Simulation summary

S3 Sr1 (space group Aea2), (100) surface, 16.9 Å film by DFT (LDA) → theoretical direct band gap 0.988 eV
Sn2MnTe4 (space group C2/m), (110) surface, 11.7 Å film by HSEsol → theoretical VBM–CBM gap 0.00 eV
Ni3 Pt2 Sn4 (space group P3m1), (11-20) surface, 8.3 Å film by DFT-HSE06 (remark: doubtful: it includes the strain energy of another functional's geometry) → specific surface energy 1.23 J/m^2
B2 Fe3 Ho1 (space group P6/mmm) by DFT-r2SCAN (remark: doubtful) → mean atomic volume 11.4 Å^3/atom
Mg3Sc4Cu (space group P4/mmm), (110) surface, 11.5 Å film by DFT-HSE06 (remark: doubtful: it includes the strain energy of another functional's geometry) → specific surface energy 1.21 J/m^2
Ge5S2Se2Te (space group R3m), (11-20) surface, 3.9 Å film by HSE12+SOC (remark: doubtful: it includes the strain energy of another functional's geometry) → specific surface energy 0.12 J/m^2
W2MnB2 (space group P4/mbm), neutral H interstitial, 30-atom cell, from the pure elements by DFT-r2SCAN (remark: not the ground state; doubtful) → E_f 0.77 eV
N6 Nb1 Ta2 V3 (space group P-6), neutral Va_N center, 36-atom cell by DFT-HSE06 → density of states N(E) averaged over approximately E_F ± 0.4 eV 0.216 states/eV per atom
MgCdZn2Te4 (space group Pm), As substituting for Te (next to 1 Cd, 2 Mg and 1 Zn), 12.5% As by DFT-HSE06 → theoretical max. energy gap near E_F 1.843 eV, theoretical electronic gap between occupied and empty levels 0.000 eV
Bi2 Pt1 Sc6 (space group P31m), neutral v_Bi center, 27-atom cell, from the pure elements by DFT-HSE06 (remark: doubtful: it includes the strain energy of another functional's geometry) → E_f 3.39 eV
Cl2 Hf1 O6 P2 (space group P-3m1) by SCAN+rVV10 (remark: doubtful) → electron band mass 1.10 m0
Fe1 Ni1 Ti4 (space group P4/mmm), (101) surface, 11.3 Å film by DFT-PBEsol → work function φ 3.31 eV